Calculations on near-interface oxygen vacancy in a-Al2O3/a-In3GaZn2O8 (a-Al2O3 side, 1.4 Å from interface 2, site with 3 Al nearest neighbors) with HSE06 (remark: one site in one model; one charge is only metastable; a nearby site is lower; a lower state of another sort isn't counted; includes a wider rearrangement of the stack; not converged with the cell's size; a lower structure may be missing; this method missed its lab check) yield an ε(+2/+1) − E_VBM, a-In3GaZn2O8 of 3.55 eV, a (+2/+1) charge transition level below the CBM of amorphous In3GaZn2O8 of -1.29 eV, an ε(+2/+1) − E_VBM, a-Al2O3 of 4.00 eV and a (+2/+1) charge transition level below the CBM of amorphous Al2O3 of 1.44 eV.
Calculations on an O vacancy near the interface of amorphous HfO2 on amorphous In3GaZn2O8 (6.4 Å into the amorphous In3GaZn2O8 from interface 1, at a site bonded to 1 Ga + 2 In + 1 Zn) with TASK (remark: one site in one model; a metastable level in HSE06; not converged with the cell's size; the same calculation in HSE06 missed its lab check) yield an ε(+1/0) − E_VBM, a-In3GaZn2O8 of 1.00 eV.